When orthorhombic Ce2Co3Ge5 (space group Ibam) is calculated with r²SCAN, the Fermi-level density of states is 0.67 per eV per atom.
When rhombohedral LaRhIr2Ga4 (space group R-3m) is calculated with r²SCAN, the Fermi-level density of states is 0.36 per eV per atom.
When orthorhombic BaSrCu2Sn4 (space group Amm2) is calculated with r²SCAN, the Fermi-level density of states is 0.38 per eV per atom.
When monoclinic HfZr2Ni3PdAs4 (space group Pm) is calculated with r²SCAN, the Fermi-level density of states is 0.16 per eV per atom.
When cubic La3GaN (space group Pm-3m) is calculated with r²SCAN+rVV10, the Fermi-level density of states is 0.44 per eV per atom.
We ran r²SCAN+rVV10 on Ag2GaTeSe4 (space group P1) and found that its Fermi-level density of states is 0.39 per eV per atom.